DFT results

r2SCAN+rVV10 run on RbAg2NbBr8 (P-1) finished: formation energy = -0.93 eV/atom
r2SCAN+rVV10 run on GaBaKTe3 (Cmcm) finished: formation energy = -1.19 eV/atom
r²SCAN run on BiNi6Y12 (Im-3) finished: formation energy = -0.39 eV/atom
r²SCAN run on MoPr6O12 (R-3) finished: formation energy = -3.32 eV/atom
r²SCAN run on Pd6ZrSb (P4/mmm) finished: formation energy = -0.59 eV/atom
r²SCAN run on AgMg2Ca (Cmcm) finished: formation energy = -0.21 eV/atom
r²SCAN run on Sn3PdCa3Ge2 (P-62m) finished: formation energy = -0.65 eV/atom
r2SCAN+rVV10 run on C12H9NO4S2 (P-1) finished: formation energy = -0.20 eV/atom
r2SCAN+rVV10 run on PaPb2Cs3S6 (C2/m) finished: formation energy = -1.42 eV/atom
r²SCAN run on La4Pd3Zn (Pmm2) finished: formation energy = -0.70 eV/atom
r2SCAN+rVV10 run on Y5FrS8 (C2/m) finished: formation energy = -2.34 eV/atom
r2SCAN+rVV10 run on Bi2SrSe4 (Cmcm) finished: formation energy = -0.97 eV/atom
r²SCAN run on MoTaTi2 (Immm) finished: formation energy = -0.08 eV/atom
r²SCAN run on PbLiClF2 (Cmcm) finished: formation energy = -2.43 eV/atom
r²SCAN run on PtY2LiO6 (P2_1/c) finished: formation energy = -2.49 eV/atom
r2SCAN+rVV10 run on C20H23N3O6S2 (P1) finished: formation energy = -0.20 eV/atom